MnP-type PtSi, (001) facet, d_slab = 14.8 Å by PBE (remark: doubtful: it includes the strain energy of another functional's geometry) => surface energy γ 1.41 J/m²
orthorhombic NiFe in Pmma, (001) facet, d_slab = 8.6 Å by MACE-MPA-0 (machine-learned potential) => surface energy γ 2.37 J/m²
hexagonal ZnTe in P6_422, (10-10) facet, d_slab = 9.9 Å by PBEsol => surface energy γ 0.35 J/m² [measured: ZnTe (F-43m): surface energy 0.56 J/m² ((110) face, fracture energy, fracture experiments)]
monoclinic In3AuSn in Cm, (010) facet, d_slab = 7.0 Å by PBEsol => surface energy γ 0.57 J/m²
Mn2PtNi in Pmmm, (110) surface, 8.3 Å film by LDA (remark: doubtful) => surface energy γ 2.49 J/m²
monoclinic Si2CGe in Cm, (010) facet, d_slab = 5.1 Å by PBEsol => surface energy γ 1.32 J/m²
ReFe3 in P63/mmc, (0001) surface, 4.0 Å film by PBE => surface energy γ 2.74 J/m²
orthorhombic IrGe in Pnma, (001) facet, d_slab = 6.3 Å by r2SCAN => surface energy γ 1.59 J/m²
BNbO4 in I41/amd, (110) surface, 4.4 Å film by WC => surface energy γ 1.57 J/m²
rhombohedral ordered Ta0.5Nb0.5C in R-3m, (11-20) facet, d_slab = 7.9 Å by MACE-MPA-0 (machine-learned potential) => surface energy γ 2.63 J/m²
M'-YTaO4 in P2/c, (010) surface, 10.8 Å film by PBE (remark: doubtful: it includes the strain energy of another functional's geometry) => surface energy γ 0.63 J/m²
orthorhombic TiRe in Cmmm, (010) facet, d_slab = 4.6 Å by PBE => surface energy γ 2.60 J/m²
BeGePAs in R3m, (11-20) surface, 9.5 Å film by MACE-MPA-0 (machine-learned potential) => surface energy γ 0.63 J/m²
tetragonal BVS4 in I-4, (100) facet, d_slab = 10.1 Å by PBE (remark: doubtful: it includes the strain energy of another functional's geometry) => surface energy γ 0.23 J/m²
cubic Nb4AlTe8 in F-43m, (001) facet, d_slab = 16.9 Å by revPBE (remark: doubtful: it includes the strain energy of another functional's geometry) => surface energy γ 0.18 J/m²
wurtzite AlP in P63mc, (11-20) surface, 15.5 Å film by PBE => surface energy γ 0.82 J/m²